Computed values

WC run on Al4P3As [I-42m], +1% biaxial strain in the (001) plane (remark: doubtful) finished: mean electron effective mass = 0.30 m_e
DFT-PBE run on CuSbSe₂ [R3m] (remark: doubtful) finished: lattice constant a = 4.126 Å, lattice constant c = 21.63 Å
PBE+U run on AgCr₁₁O₁₇ (silver chromium oxide) [R3m] finished: net magnetic moment = 1.14 μB/atom
DFT-PBEsol run on TiNbN2 [P4/mmm] finished: density of states within about 0.2 eV of the Fermi level = 0.447 states/eV per atom, mean Fermi velocity = 8.176 10⁵ m/s
HSE06@PBE run on MgO [F-43m] finished: calculated smallest direct gap = 5.259 eV; vs expt.: MgO (Fm-3m): band gap = 7.8 eV (direct)
DFT-PBEsol run on ScGdCuO₄ (scandium gadolinium copper oxide) [Cmcm] finished: density of states within about 0.4 eV of the Fermi level = 0.108 states/eV per atom, spin polarisation near the Fermi level = 4.01 %, largest spin moment on one atom = 6.781 μB
GW (G₀W₀@PBE) run on ordered W₀.₅Mo₀.₅O₂ [P-6m2], -3% biaxial strain in the (0001) plane finished: calculated smallest direct gap = 2.336 eV
MACE-MPA-0+D3(BJ) (machine-learned potential) run on ordered AlSe₀.₅S₀.₅ [R3m] finished: volume = 23.8 Å³/atom
DFT-PBE run on HgSbS₂ [P3m1], on the lattice of HgSbSe2 finished: mean distance to the nearest neighbour = 2.653 Å, mean distance from the S site to its 4 nearest neighbours = 2.861 Å
DFT-PBE run on Fe6Co6PtNi [P4mm], at 4 GPa finished: lattice constant a = 2.832 Å, lattice constant c = 20.19 Å, density = 9.667 g/cm³, mean distance to the nearest neighbour = 2.439 Å, shortest distance from Pt to its first shell of neighbours = 2.645 Å, longest distance from Pt to its first shell of neighbours = 3.042 Å
DFT-PBEsol run on NiAs₂ (nickel arsenide) [C2/c], +3% uniaxial strain along [001] finished: lattice constant a = 6.545 Å, lattice constant b = 5.887 Å, lattice constant c = 6.113 Å, density = 6.680 g/cm³, mean distance to the nearest neighbour = 2.297 Å, shortest distance from As to its first shell of neighbours = 2.297 Å; vs expt.: unstrained NiAs2 (rammelsbergite, Pnnm): density = 7.1 g/cm³
DFT (LDA) run on intermetallic WRu [P4/mmm] finished: volume = 14.4 Å³/atom
DFT-PBEsol run on intermetallic MnFeCoNi₉ [Amm2] finished: density = 9.082 g/cm³, mean distance to the nearest neighbour = 2.445 Å, lattice constant a = 3.488 Å, lattice constant b = 4.939 Å, lattice constant c = 14.81 Å, mean distance from the Co site to its 12 nearest neighbours = 2.455 Å
DFT-PBE run on FeSi (iron silicide) [C2/m] finished: density of states within about 0.2 eV of the Fermi level = 0.636 states/eV per atom, spin polarisation near the Fermi level = -22.23 %, largest spin moment on one atom = 1.482 μB, energy relative to the P213 structure = 167.7 meV/atom
DFT-PBE run on NaBiF₂Cl₂ [P4mm] finished: formation energy = -1.88 eV/atom
DFT (LDA) run on NiAuCuAl [F-43m] finished: calculated band gap = 0.00 eV
r2SCAN+rVV10 run on Ti2V2Si3Ge [Pm] finished: calculated band gap = 0.00 eV
optB88-vdW run on SnSSe, sheet, +2.4% uniaxial strain along a shortest lattice vector finished: mean electron effective mass = 0.37 m_e
PET-MAD-S 1.6 (machine-learned potential) run on ordered CdSe₀.₂₅Te₀.₇₅ [I-42m] finished: volume = 33.6 Å³/atom
Tersoff (force field) run on SiGe [Pm] finished: lowest optical phonon at the zone centre (negative if imaginary) = 114.6 cm⁻¹
DFT-r2SCAN run on scheelite-type HfGeO₄, +2.25% shear strain between [100] and [001] (remark: doubtful) finished: hole mass (harmonic mean over directions) = 1.411 m_e
WC run on EuPdPtAs₂ (europium palladium platinum arsenide) [P4/nmm] (remark: doubtful) finished: density of states within about 0.2 eV of the Fermi level = 0.915 states/eV per atom, spin polarisation near the Fermi level = 48.75 %
DFT-PBE run on Li₂Pd₃SN₈ [R-3m] finished: formation energy = 0.85 eV/atom
DFT-PBEsol run on dhcp Al, at 1.5 GPa (remark: without LO-TO splitting) finished: highest zone-center phonon frequency = 329 cm-1